Relaxed structures from a DFT study of SiMe3(NHSiMe3) adsorbed on Si0.5Ge0.5(100), with OH on each dimer's Si and H on its Ge, on alternate sides of the row

They can include metastable forms and reference structures, such as a clean host or a free molecule. Learned potentials proposed many of the starting structures, and made any amorphous part.

A slab (C6Ge28H43NO4Si30), relaxed in r2SCAN+rVV10 with the first 32 atoms held:
112
Lattice="11.0667 0 0 0 11.0667 0 0 0 35" pbc="T T F"
H 3.598 0.842 5.015
H 9.121 0.841 5.006
H 4.704 1.916 5.021
H 10.257 1.954 5.036
H 0.807 3.582 5.037
H 6.372 3.599 5.017
H 1.93 4.685 5.029
H 7.483 4.721 5.046
H 9.133 6.326 5.044
H 3.584 6.371 5
H 4.724 7.489 5.036
H 10.237 7.505 5.044
H 0.831 9.102 5.049
H 6.342 9.119 5.042
H 1.928 10.234 5.017
H 7.467 10.225 5.018
Ge 2.767 0 5.959
Ge 8.3 0 5.959
Si 0 2.767 5.959
Ge 5.533 2.767 5.959
Ge 2.767 5.533 5.959
Si 8.3 5.533 5.959
Si 0 8.3 5.959
Si 5.533 8.3 5.959
Si 1.383 1.383 7.343
Ge 6.917 1.383 7.343
Si 4.15 4.15 7.343
Ge 9.683 4.15 7.343
Si 1.383 6.917 7.343
Si 6.917 6.917 7.343
Ge 4.15 9.683 7.343
Ge 9.683 9.683 7.343
Si 2.724 2.809 8.674
Si 0.049 5.517 8.701
Ge 5.535 5.53 8.722
Ge 2.754 8.276 8.742
Si 8.257 8.306 8.687
Si 5.546 11.052 8.715
Ge 0.001 0.041 8.762
Ge 8.332 2.738 8.786
Ge 4.117 1.391 9.991
Ge 9.667 6.908 9.985
Si 1.367 4.133 10.13
Si 6.934 4.159 10.062
Si 1.4 9.697 10.064
Si 9.717 1.396 10.225
Ge 4.16 6.915 10.219
Ge 6.904 9.671 10.163
Si 8.285 5.545 11.348
Ge 5.533 2.778 11.383
Ge 11.054 8.324 11.38
Si 2.776 11.055 11.363
Si 0.035 2.77 11.566
Ge 2.727 5.49 11.617
Si 5.536 8.307 11.628
Ge 8.338 11.061 11.63
Si 1.446 1.291 12.81
Ge 9.642 4.243 12.839
Si 6.986 6.844 12.821
Si 4.091 9.767 12.845
Ge 6.834 1.429 12.943
Ge 1.291 6.979 12.946
Si 9.763 9.61 12.919
Ge 4.232 4.1 12.969
Si 4.99 0.461 14.13
Ge 3.254 2.18 14.128
Ge 7.786 3.328 14.139
Si 6.081 5.111 14.139
Ge 8.78 7.78 14.117
Ge 2.26 8.89 14.123
Si 0.485 10.606 14.078
Si 10.513 6.05 14.151
H 8.346 8.144 15.547
H 2.827 2.485 15.585
H 8.24 2.97 15.563
O 5.762 5.71 15.63
H 2.659 8.559 15.574
O 0.011 11.057 15.606
O 5.281 0.113 15.73
O 10.803 5.619 15.721
H 5.935 10.499 15.916
H 0.657 5.563 15.998
H 0.617 0.565 16.081
H 3.086 5.788 16.113
H 5.586 5.096 16.387
H 2.132 4.572 16.999
H 8.162 4.954 16.991
C 2.646 5.536 17.081
H 6.966 1.917 17.227
H 1.915 6.305 17.349
H 4.697 3.405 17.577
H 5.305 7.358 17.644
N 5.131 4.253 17.932
C 7.98 5.072 18.06
H 7.696 6.113 18.228
C 7.068 2.12 18.296
Si 3.949 5.451 18.421
H 8.091 1.865 18.583
H 8.931 4.903 18.572
C 4.818 7.091 18.585
Si 6.68 3.899 18.699
H 6.394 1.443 18.827
H 4.098 7.875 18.83
H 5.575 7.084 19.372
H 2.635 4.007 19.955
C 3.089 4.999 20.019
H 2.289 5.712 20.237
C 6.571 4.103 20.558
H 6.329 5.127 20.85
H 3.773 4.996 20.869
H 5.817 3.443 20.993
H 7.533 3.856 21.016

A slab (C6Ge28H43NO4Si30), relaxed in r2SCAN+rVV10 with the first 32 atoms held:
112
Lattice="11.0667 0 0 0 11.0667 0 0 0 35" pbc="T T F"
H 3.598 0.842 5.015
H 9.121 0.841 5.006
H 4.704 1.916 5.021
H 10.257 1.954 5.036
H 0.807 3.582 5.037
H 6.372 3.599 5.017
H 1.93 4.685 5.029
H 7.483 4.721 5.046
H 9.133 6.326 5.044
H 3.584 6.371 5
H 4.724 7.489 5.036
H 10.237 7.505 5.044
H 0.831 9.102 5.049
H 6.342 9.119 5.042
H 1.928 10.234 5.017
H 7.467 10.225 5.018
Ge 2.767 0 5.959
Ge 8.3 0 5.959
Si 0 2.767 5.959
Ge 5.533 2.767 5.959
Ge 2.767 5.533 5.959
Si 8.3 5.533 5.959
Si 0 8.3 5.959
Si 5.533 8.3 5.959
Si 1.383 1.383 7.343
Ge 6.917 1.383 7.343
Si 4.15 4.15 7.343
Ge 9.683 4.15 7.343
Si 1.383 6.917 7.343
Si 6.917 6.917 7.343
Ge 4.15 9.683 7.343
Ge 9.683 9.683 7.343
Si 2.724 2.809 8.674
Si 0.049 5.517 8.702
Ge 5.535 5.531 8.722
Ge 2.754 8.276 8.743
Si 8.257 8.306 8.687
Si 5.546 11.052 8.715
Ge 0.001 0.041 8.762
Ge 8.332 2.738 8.787
Ge 4.117 1.391 9.991
Ge 9.667 6.907 9.986
Si 1.367 4.132 10.131
Si 6.933 4.159 10.062
Si 1.399 9.697 10.064
Si 9.716 1.395 10.225
Ge 4.16 6.915 10.22
Ge 6.904 9.67 10.164
Si 8.284 5.544 11.348
Ge 5.533 2.779 11.382
Ge 11.053 8.323 11.38
Si 2.775 11.055 11.363
Si 0.034 2.769 11.566
Ge 2.728 5.49 11.618
Si 5.536 8.306 11.629
Ge 8.338 11.06 11.63
Si 1.446 1.291 12.81
Ge 9.639 4.241 12.839
Si 6.987 6.843 12.823
Si 4.09 9.766 12.844
Ge 6.833 1.428 12.942
Ge 1.29 6.977 12.946
Si 9.762 9.609 12.92
Ge 4.232 4.099 12.97
Si 4.989 0.459 14.13
Ge 3.254 2.18 14.129
Ge 7.783 3.326 14.142
Si 6.081 5.11 14.142
Ge 8.781 7.779 14.119
Ge 2.258 8.89 14.122
Si 0.484 10.607 14.078
Si 10.513 6.046 14.152
H 8.348 8.144 15.549
H 2.829 2.488 15.585
H 8.233 2.964 15.567
O 5.762 5.71 15.632
H 2.657 8.562 15.575
O 0.01 11.057 15.606
O 5.283 0.109 15.73
O 10.805 5.602 15.717
H 5.915 10.474 15.911
H 0.656 5.591 16.009
H 0.609 0.578 16.075
H 3.081 5.814 16.116
H 5.579 5.1 16.391
H 2.118 4.622 17.025
H 8.137 4.919 17.015
C 2.642 5.582 17.09
H 6.926 1.904 17.253
H 1.92 6.363 17.347
H 4.654 3.432 17.595
H 5.346 7.367 17.627
N 5.105 4.271 17.949
C 7.971 5.025 18.088
C 6.99 2.099 18.326
H 7.721 6.073 18.275
Si 3.949 5.498 18.427
H 8.922 4.82 18.588
C 4.851 7.122 18.569
H 7.993 1.813 18.653
Si 6.641 3.885 18.726
H 6.276 1.438 18.826
H 4.148 7.925 18.803
H 5.605 7.107 19.358
H 2.631 4.094 19.997
C 3.087 5.087 20.035
H 2.288 5.806 20.236
C 6.531 4.099 20.583
H 3.772 5.105 20.885
H 6.322 5.133 20.869
H 5.756 3.465 21.02
H 7.484 3.825 21.044

A slab (C6Ge28H43NO4Si30), relaxed in r2SCAN+rVV10 with the first 32 atoms held:
112
Lattice="11.0667 0 0 0 11.0667 0 0 0 35" pbc="T T F"
H 3.598 0.842 5.015
H 9.121 0.841 5.006
H 4.704 1.916 5.021
H 10.257 1.954 5.036
H 0.807 3.582 5.037
H 6.372 3.599 5.017
H 1.93 4.685 5.029
H 7.483 4.721 5.046
H 9.133 6.326 5.044
H 3.584 6.371 5
H 4.724 7.489 5.036
H 10.237 7.505 5.044
H 0.831 9.102 5.049
H 6.342 9.119 5.042
H 1.928 10.234 5.017
H 7.467 10.225 5.018
Ge 2.767 0 5.959
Ge 8.3 0 5.959
Si 0 2.767 5.959
Ge 5.533 2.767 5.959
Ge 2.767 5.533 5.959
Si 8.3 5.533 5.959
Si 0 8.3 5.959
Si 5.533 8.3 5.959
Si 1.383 1.383 7.343
Ge 6.917 1.383 7.343
Si 4.15 4.15 7.343
Ge 9.683 4.15 7.343
Si 1.383 6.917 7.343
Si 6.917 6.917 7.343
Ge 4.15 9.683 7.343
Ge 9.683 9.683 7.343
Si 2.725 2.809 8.674
Si 0.049 5.518 8.702
Ge 5.535 5.528 8.721
Ge 2.755 8.275 8.743
Si 8.257 8.308 8.687
Si 5.546 11.052 8.716
Ge 0.001 0.039 8.761
Ge 8.332 2.738 8.788
Ge 4.118 1.392 9.991
Ge 9.666 6.91 9.985
Si 1.37 4.134 10.13
Si 6.931 4.156 10.064
Si 1.397 9.695 10.063
Si 9.718 1.393 10.224
Ge 4.162 6.912 10.22
Ge 6.904 9.67 10.165
Si 8.277 5.551 11.344
Ge 5.532 2.776 11.391
Ge 11.054 8.323 11.383
Si 2.77 11.057 11.358
Si 0.04 2.768 11.561
Ge 2.73 5.489 11.622
Si 5.537 8.302 11.629
Ge 8.341 11.058 11.631
Si 1.451 1.294 12.812
Ge 9.64 4.244 12.817
Si 6.988 6.847 12.832
Si 4.08 9.759 12.828
Ge 6.838 1.422 12.946
Ge 1.291 6.976 12.949
Si 9.763 9.607 12.923
Ge 4.23 4.095 12.979
Si 5.008 0.412 14.122
Ge 3.272 2.16 14.134
Ge 7.794 3.332 14.126
Si 6.081 5.109 14.145
Si 10.512 6.033 14.139
Ge 8.787 7.777 14.125
Ge 2.256 8.894 14.122
Si 0.484 10.611 14.075
H 8.281 2.988 15.544
O 0.021 0.005 15.606
H 2.835 2.471 15.591
O 5.771 5.69 15.647
H 8.36 8.136 15.555
H 2.664 8.575 15.572
O 5.339 10.893 15.637
O 10.813 5.514 15.682
H 0.597 0.643 16.036
H 0.599 5.755 16.061
H 5.929 0.342 16.196
H 3.104 6.002 16.165
H 5.527 5.067 16.373
H 6.835 1.974 16.859
H 2.09 4.748 16.915
H 8.015 4.865 17.129
C 2.627 5.685 17.096
H 1.912 6.454 17.405
H 4.465 3.396 17.465
C 6.763 1.907 17.949
N 4.973 4.167 17.89
H 5.436 7.257 17.866
H 5.95 1.23 18.226
C 7.858 4.783 18.206
H 7.7 1.476 18.307
Si 3.885 5.424 18.453
Si 6.468 3.622 18.637
H 7.665 5.79 18.583
H 8.795 4.438 18.65
C 4.883 6.964 18.761
H 4.221 7.79 19.035
H 5.595 6.836 19.58
H 2.41 3.996 19.852
C 2.966 4.924 20.003
H 2.245 5.697 20.286
C 6.317 3.532 20.5
H 5.5 2.878 20.811
H 3.639 4.774 20.849
H 7.242 3.143 20.935
H 6.144 4.517 20.94

A slab (C6Ge28H43NO4Si30), relaxed in r2SCAN+rVV10 with the first 32 atoms held:
112
Lattice="11.0667 0 0 0 11.0667 0 0 0 35" pbc="T T F"
H 3.598 0.842 5.015
H 9.121 0.841 5.006
H 4.704 1.916 5.021
H 10.257 1.954 5.036
H 0.807 3.582 5.037
H 6.372 3.599 5.017
H 1.93 4.685 5.029
H 7.483 4.721 5.046
H 9.133 6.326 5.044
H 3.584 6.371 5
H 4.724 7.489 5.036
H 10.237 7.505 5.044
H 0.831 9.102 5.049
H 6.342 9.119 5.042
H 1.928 10.234 5.017
H 7.467 10.225 5.018
Ge 2.767 0 5.959
Ge 8.3 0 5.959
Si 0 2.767 5.959
Ge 5.533 2.767 5.959
Ge 2.767 5.533 5.959
Si 8.3 5.533 5.959
Si 0 8.3 5.959
Si 5.533 8.3 5.959
Si 1.383 1.383 7.343
Ge 6.917 1.383 7.343
Si 4.15 4.15 7.343
Ge 9.683 4.15 7.343
Si 1.383 6.917 7.343
Si 6.917 6.917 7.343
Ge 4.15 9.683 7.343
Ge 9.683 9.683 7.343
Si 2.724 2.808 8.672
Si 0.046 5.52 8.705
Ge 5.54 5.526 8.721
Ge 2.755 8.274 8.742
Si 8.257 8.305 8.688
Si 5.55 11.05 8.716
Ge 11.065 0.042 8.758
Ge 8.332 2.737 8.788
Ge 4.12 1.39 9.985
Ge 9.661 6.909 9.996
Si 1.368 4.133 10.127
Si 6.935 4.154 10.069
Si 1.393 9.697 10.055
Si 9.714 1.39 10.226
Ge 4.171 6.915 10.214
Ge 6.909 9.669 10.169
Si 2.772 11.052 11.344
Ge 5.532 2.773 11.387
Si 8.28 5.54 11.363
Ge 11.046 8.339 11.384
Si 0.037 2.763 11.559
Ge 2.735 5.493 11.604
Si 5.546 8.299 11.632
Ge 8.339 11.058 11.644
Si 1.455 1.291 12.793
Ge 9.639 4.22 12.84
Si 6.987 6.835 12.849
Si 4.081 9.757 12.817
Ge 1.298 6.982 12.917
Ge 6.823 1.417 12.952
Ge 4.216 4.09 12.964
Si 9.767 9.619 12.952
Si 4.972 0.424 14.115
Ge 3.25 2.173 14.127
Ge 7.779 3.317 14.146
Si 6.057 5.076 14.137
Si 10.545 6.019 14.117
Ge 8.807 7.759 14.127
Ge 2.266 8.879 14.11
Si 0.514 10.614 14.08
O 0.126 0.035 15.627
H 2.806 2.485 15.572
H 8.197 2.971 15.586
O 10.91 5.46 15.638
H 8.389 8.086 15.57
H 2.665 8.54 15.558
O 5.253 10.901 15.635
O 5.598 5.49 15.675
H 8.155 0.186 15.964
H 0.834 0.49 16.093
H 0.326 6.056 16.218
H 5.694 0.42 16.259
H 6.304 5.76 16.273
H 8.595 5.199 16.842
H 7.439 10.048 17.037
C 8.186 10.843 16.978
H 6.09 2.366 17.115
H 9.171 10.389 17.102
H 9.76 2.1 17.318
H 0.458 4.184 17.76
H 7.221 4.811 17.91
C 8.27 5.123 17.883
C 6.213 1.874 18.086
N 9.154 2.273 18.111
H 5.399 1.154 18.224
Si 7.909 1.08 18.283
H 8.344 6.115 18.338
H 6.062 2.651 18.842
Si 9.307 3.853 18.803
C 0.043 4.338 18.759
H 0.186 5.388 19.025
H 0.623 3.734 19.461
C 7.957 0.277 19.971
H 7.2 10.559 20.047
H 8.932 10.888 20.154
H 7.636 3.537 20.633
C 8.693 3.806 20.569
H 7.771 0.994 20.773
H 8.801 4.791 21.029
H 9.257 3.091 21.171
